Compound; Symmetry; System; Theory; Remark; Result; experiment
Ru2CoAl3; Fmmm, no. 69; Al-site Zn (next to 2 Co and 6 Ru), site fraction 1/12; r²SCAN; -; "lattice parameter along the a axis 5.858 Å; b-axis length 5.859 Å; c 17.72 Å; mean distance between the dopant and its 8 nearest neighbours 2.558 Å; per-atom volume change ΔV/V_0 0.096 %"; -
Co2CuAl3; P4/mmm, no. 123; -; r²SCAN; -; "lattice parameter along the a axis 2.823 Å; c 8.861 Å; crystallographic density D_x 6.170 g/cm³; average nearest-neighbor distance 2.462 Å; average distance d_avg from Co to the 14 nearest atoms 2.625 Å"; -
CrPd6Zn; Pmmm, no. 47; -; PBEsol; -; "lattice parameter along the a axis 3.849 Å; b-axis length 3.850 Å; c 7.649 Å"; -
Ge; P42/mnm, no. 136; -; HSE06; -; "lattice parameter along the a axis 5.593 Å; c 10.02 Å; crystallographic density D_x 4.617 g/cm³; average nearest-neighbor distance 2.463 Å; shortest distance between non-H atoms 2.463 Å"; Ge (diamond, Fd-3m): density = 5.3267 g/cm³ (300 K)
MoVSe2Te2; P3m1, no. 156; -; r2SCAN+rVV10; -; "lattice parameter along the a axis 3.447 Å; c 13.50 Å"; -
Mg2WMoO6; R3; Zn substituting for Mg (site 1 of 2), 1 in 8; r²SCAN; -; "lattice parameter along the a axis 5.182 Å; c 14.10 Å; mean distance between the dopant and its 6 nearest neighbours 2.206 Å; per-atom volume change ΔV/V_0 0.235 %"; -
VPtPd6; P4/mmm, no. 123; -; PBEsol; -; "lattice parameter along the a axis 5.479 Å; c 3.820 Å; crystallographic density D_x 12.81 g/cm³; average nearest-neighbor distance 2.692 Å; average distance d_avg from Pt to the 12 nearest atoms 2.752 Å"; -
Y2Cr2C3; C2/m, no. 12; C-site P (3-fold site), site fraction 1/12; r²SCAN; -; "lattice parameter along the a axis 10.38 Å; b-axis length 3.444 Å; c 5.631 Å; mean distance between the dopant and its 3 nearest neighbours 2.213 Å; per-atom volume change ΔV/V_0 3.314 %"; -
TiIrCo6; P4/mmm, no. 123; -; PBEsol; -; "lattice parameter along the a axis 3.524 Å; c 7.115 Å"; -
Sc8SnSb5; I-4, no. 82; Sb-site Bi (site 1 of 2), site fraction 1/10; r²SCAN; -; "lattice parameter along the a axis 8.726 Å; c 8.683 Å; mean distance between the dopant and its 8 nearest neighbours 3.064 Å; per-atom volume change ΔV/V_0 0.585 %"; -
InCr3VTe8; R3m, no. 160; -; r²SCAN; -; "lattice parameter along the a axis 8.119 Å; c 19.63 Å"; -
Y2Sc2GaN5; R3m, no. 160; N-site C (next to 3 Ga and 3 Y), site fraction 1/15; r²SCAN; -; "lattice parameter along the a axis 3.298 Å; c 39.38 Å; mean distance between the dopant and its 6 nearest neighbours 2.339 Å; per-atom volume change ΔV/V_0 0.874 %"; -
WAlO4; C2/m, no. 12; Al-site Rh, site fraction 1/6; r²SCAN; -; "lattice parameter along the a axis 9.156 Å; b-axis length 5.752 Å; c 4.582 Å; mean distance between the dopant and its 6 nearest neighbours 1.997 Å; per-atom volume change ΔV/V_0 1.519 %"; -
rock-salt CrN; Fm-3m, no. 225; Cr-site In, site fraction 1/16; PBEsol; not the ground state; "lattice parameter along the a axis 4.105 Å; mean distance between the dopant and its 6 nearest neighbours 2.160 Å; per-atom volume change ΔV/V_0 4.286 %"; -
ZnAs2; P21/c; Co substituting for Zn (site 1 of 2), 1 in 8; r²SCAN; -; "lattice parameter along the a axis 9.242 Å; b-axis length 7.679 Å; c 7.987 Å; mean distance between the dopant and its 4 nearest neighbours 2.381 Å; per-atom volume change ΔV/V_0 -0.869 %"; -
2H-TaS2; -; -; r2SCAN+D3(BJ); -; "lattice parameter along the a axis 3.318 Å; c 12.11 Å"; a = 3.316 Å (2H (C27))
MoBr3; Pmmn, no. 59; Br-site Se (site 1 of 4), site fraction 1/24; r2SCAN+rVV10; -; "lattice parameter along the a axis 6.112 Å; b-axis length 11.36 Å; c 6.590 Å; mean distance between the dopant and its 2 nearest neighbours 2.444 Å; per-atom volume change ΔV/V_0 -0.441 %"; -
YPd2Si2; I4/mmm, no. 139; Pd-site Pt, 10% Pt-doped; r²SCAN; -; "lattice parameter along the a axis 4.147 Å; c 9.885 Å; mean distance between the dopant and its 4 nearest neighbours 2.442 Å; per-atom volume change ΔV/V_0 0.215 %"; -
In3NPAs; Cm, no. 8; P-site O (site 1 of 2), site fraction 1/6; r²SCAN; -; "lattice parameter along the a axis 13.12 Å; b-axis length 3.973 Å; c 11.17 Å; mean distance between the dopant and its 4 nearest neighbours 2.273 Å; per-atom volume change ΔV/V_0 -2.195 %"; -
Sc3Pd2NiSn3; P31m, no. 157; Sn-site In, site fraction 1/9; r²SCAN; -; "lattice parameter along the a axis 7.439 Å; c 3.500 Å; mean distance between the dopant and its 4 nearest neighbours 2.736 Å; per-atom volume change ΔV/V_0 -0.230 %"; -
Hf4RhPd3; Pm, no. 6; Pd-site Ag (site 2 of 3), site fraction 1/12; r²SCAN; -; "lattice parameter along the a axis 5.420 Å; b-axis length 4.410 Å; c 6.148 Å; mean distance between the dopant and its 11 nearest neighbours 2.929 Å; per-atom volume change ΔV/V_0 0.481 %"; -
PtNiAl3; P3m1; -; r²SCAN; -; "lattice parameter along the a axis 4.118 Å; c 5.029 Å"; -
stannite Cu2CdSiTe4; I-42m, no. 121; Cu-site Co, site fraction 1/8; r²SCAN; -; "lattice parameter along the a axis 6.158 Å; c 11.83 Å; mean distance between the dopant and its 4 nearest neighbours 2.556 Å; per-atom volume change ΔV/V_0 0.144 %"; -
smirnite (Bi2TeO5); -; Te-site Ga, site fraction 1/4; r2SCAN+D3(BJ); -; "lattice parameter along the a axis 11.29 Å; b-axis length 16.41 Å; c 5.488 Å; mean distance between the dopant and its 3 nearest neighbours 1.835 Å; per-atom volume change ΔV/V_0 -3.060 %"; -